First-principles data

| Compound | System | Method | Remark | XPS chemical shift of Hf 4f7/2 from the substrate component [eV] |
|---|---|---|---|---|
| amorphous HfO<sub>2</sub> surface with OH at an areal density of 6.7 nm⁻² | surface Hf atom (bonded to 6 O, and to O of the adsorbate; 3.0 Å below the adsorbate-free surface's top heavy atom) beside the adsorbed product of the step O-H* + MoO2Cl2 → O-MoO2Cl* + HCl, coverage 0.84 per nm² | PBEsol ΔSCF on r²SCAN+rVV10 geometries | its lab check passed, but had no case like this; one small patch, and a learned potential made the glass; the product may have lower forms; less sure for a transition metal in a compound | 0.45 |